We ran a mean-field microkinetic model on rev-vdW-DF2 (worse than guessing on published processes) on thermal (plasma-free) ALD of Mo on Mo(110), Mo(CH2CHCH2)4 + N2H4 chemistry (doses: 10 Pa for 2 s then 100 Pa for 10 s, with 5 s purges) (remark: this model missed its lab check; the precursor already loosens a ligand as it lands; the model has no sink for the precursor's carbon, so any that stays limits growth; saturation is unsure, as dense layers rebuild the surface; no growth of Mo, with solid MoN favoured; that may be false, as this functional puts deposition too far uphill; not yet steady) and found that its net Mo growth per cycle (100 °C) is 0.00 atoms/nm².